Computed values

We ran HSE12 on the O_i^{×} defect in Pt3Ag [C2/m] (36-atom cell) and found that its density of states N(E) averaged over approximately EF ± 0.4 eV is 0.586 states/eV per atom.

When the V_Ti^{×} defect in TiRh7 [Fm-3m] (32-atom cell) is calculated with HSE12, the density of states N(E) averaged over approximately EF ± 0.4 eV is 0.680 states/eV per atom.